Computed values

Formula; System; Theory; Remark; Quadrupole coupling constant C_Q of ¹¹⁵In [MHz]
non-crystalline In-Zn oxide of metal composition In:Zn = 2:1; In atom (bonded to 5 O at 2.03 to 2.41 Å), defect-free, quenched sample 5; HSE06 on r²SCAN geometries; "such values missed their lab check, which had only other elements; a learned potential made the glass"; -219